Simulation summary

At the PBEsol ΔSCF on r2SCAN+rVV10 geometries level, a C atom (in CH3; bonded to 3 H, and to Si of the surface) of reacted AlMe3 (split into C2H6AlCl (with Cl from the slab, with no bond to the surface) and CH3 (on Si)) on α-cristobalite SiO2(101) at a surface chlorine coverage of 4.9 nm⁻² (adsorbate coverage of 0.61 per nm²) (remark: not checked against measurements; other products may be lower) shows a shift in C 1s binding energy from that of C bonded to 3 H and Al in gaseous trimethylaluminum (TMA) of 0.13 eV.